{"formula": "GeSiSe3", "sg": "C2/m, monoclinic", "case": "F on the Se site, site multiplicity 4, Wyckoff letter i, coordinates 0.31, 0, 0.12", "xc": "r2SCAN+rVV10 with HSE06 band edges", "unpaired electron count at charge +1": 0.00, "unpaired electron count at charge 0": 1, "unpaired electron count at charge -1": 0.00}
{"formula": "CaIn2S4", "sg": "Cccm, orthorhombic", "case": "N on the S site, at fractional coordinates (0.21, 0.93, 0), position 8l", "xc": "r2SCAN with HSE06 band edges", "remark": "further charges may be stable", "unpaired electron count at charge +2": 1, "unpaired electron count at charge +1": 0.00, "unpaired electron count at charge -1": 0.00}
{"formula": "Tc3Se4I", "sg": "P21/c", "case": "interstitial H", "xc": "r2SCAN+rVV10 with HSE06 band edges", "unpaired electron count at charge +1": 0.00, "unpaired electron count at charge 0": 1, "unpaired electron count at charge -1": 0.00}
{"formula": "ZnIn2TeSe3", "sg": "P1, triclinic", "case": "Ni on the Zn site", "xc": "r2SCAN+rVV10 with HSE06 band edges", "unpaired electron count at charge +1": 3, "unpaired electron count at charge 0": 2, "unpaired electron count at charge -1": 1}
{"formula": "SnS2", "sg": "R-3m, rhombohedral", "case": "N on the S site, crystallographic site 6c, frac. coords. [0, 0, 0.14]", "xc": "r2SCAN+rVV10 with HSE06 band edges", "unpaired electron count at charge +2": 1, "unpaired electron count at charge +1": 0.00, "unpaired electron count at charge 0": 1, "unpaired electron count at charge -1": 0.00}
{"formula": "Ca2VO4Cl", "sg": "Pbcm", "case": "Cl vacancy", "xc": "r2SCAN with HSE06 band edges", "remark": "further charges may be stable", "unpaired electron count at charge +1": 0.00, "unpaired electron count at charge 0": 1}
{"formula": "Al3O3N", "sg": "R-3m", "case": "interstitial N", "xc": "r2SCAN with HSE06 band edges", "remark": "further charges may be stable", "unpaired electron count at charge +3": 0.00, "unpaired electron count at charge +2": 1, "unpaired electron count at charge +1": 2, "unpaired electron count at charge 0": 1, "unpaired electron count at charge -1": 0.00, "unpaired electron count at charge -3": 0.00}
{"formula": "CuInTe2", "sg": "I-42d, tetragonal", "case": "Cu on the In site", "xc": "r2SCAN+rVV10 with HSE06 band edges", "remark": "further charges may be stable", "unpaired electron count at charge -1": 1, "unpaired electron count at charge -2": 0.00}
{"formula": "4H-AlN", "case": "Al on the N site, 2a site at (0, 0, 0.31)", "xc": "r2SCAN with HSE06 band edges", "remark": "further charges may be stable", "unpaired electron count at charge -2": 0.00}
{"formula": "Si", "case": "Si interstitial", "xc": "r2SCAN with HSE06 band edges", "remark": "further charges may be stable", "unpaired electron count at charge +2": 0.00, "unpaired electron count at charge 0": 0.00, "unpaired electron count at charge -1": 1}
{"formula": "Ba2Si5N8", "sg": "Pmn21, orthorhombic", "case": "C on the N site, 2a site at (0, 0.58, 0.1)", "xc": "r2SCAN with HSE06 band edges", "remark": "further charges may be stable", "unpaired electron count at charge 0": 1, "unpaired electron count at charge -1": 0.00}
{"formula": "Ca2Al2O5", "sg": "Ima2", "case": "La on Ca's site", "xc": "r2SCAN with HSE06 band edges", "remark": "further charges may be stable", "unpaired electron count at charge +1": 0.00, "unpaired electron count at charge 0": 1}